Cu4Pt (R-3m) was studied in DFT-r2SCAN, where its formation energy per atom equals -0.05 eV/atom. Cu3MgO4 (Amm2) was studied in revPBE (remark: doubtful: it includes the strain energy of another functional's geometry), where its formation energy per atom equals -0.92 eV/atom. Within DFT-PBE, Li3P (Fm-3m) is found to have a VRH shear modulus G of 37.78 GPa, a Hill Young's modulus EH of 88.50 GPa, an elastic stiffness c11 of 67.33 GPa, an elastic stiffness c12 of 33.64 GPa and an elastic stiffness c44 of 64.30 GPa. Cd6Se5Te (Cm) (biaxial ε∥ = +0.75%, (010) plane) was studied in DFT-r2SCAN, where its cell volume per atom equals 30.1 Å³/atom. Within rVV10, Ge2SbGaTe5 (P3m1) (P3m1 ordering, 10% unlike pairs) is found to have a ρ of 5.947 g/cm³, an average nearest-neighbor distance of 2.929 Å, an a of 4.241 Å and a c-axis lattice parameter of 34.94 Å. Within DFT (LDA), NbTaLi2O6 (Fm-3m) is found to have a calculated Eg of 1.92 eV. Within SCAN, ScGa2Al2N5 (R3m) (at 2.5 GPa) is found to have a cell volume per atom of 11.4 Å³/atom. Within DFT-PBEsol, FeCdO2 (P4/mmm) (pressurized to 4.5 GPa) (remark: doubtful) is found to have a c-axis lattice parameter of 3.035 Å. Al2PtTi (Pmn2_1) was studied in DFT-PBEsol, where its ρ equals 8.218 g/cm³, its average nearest-neighbor distance equals 2.686 Å, its a equals 4.350 Å, its unit cell dimension b equals 5.038 Å, its c-axis lattice parameter equals 5.476 Å and its mean distance between the platinum site and the 12 closest atoms equals 2.761 Å. Within SCAN, MgZnNI (R3m) (remark: doubtful: it includes the strain energy of another functional's geometry) is found to have a formation energy per atom of -0.39 eV/atom. Within DFT-r2SCAN, Heusler GaMnCo2 (Fm-3m) is found to have a bulk elastic modulus of 186 GPa. Within PBE+U, Al4Ag12PtGd6 (Im-3m) is found to have an a of 9.939 Å. Within DFT-PBE, Ca3SSe2 (P3m1) is found to have a cell volume per atom of 25.7 Å³/atom. Within DFT-PBEsol, Zn3O2S (Imm2) (remark: doubtful) is found to have a reciprocal of the direction-averaged inverse hole effective mass of 0.241 m0. Within PET-MAD-S 1.6 (machine-learned potential), Cu5Ge2 (R-3m) (biaxial ε∥ = -1.2%, (0001) plane) is found to have a strain energy of 3.113 meV per atom and a mean biaxial stress (tension positive) of -3.159 GPa. Within MACE-MPA-0 (machine-learned potential), TiW3S6Se2 (P3m1) (remark: doubtful: it includes the strain energy of another functional's geometry) is found to have a formation energy per atom of -0.78 eV/atom.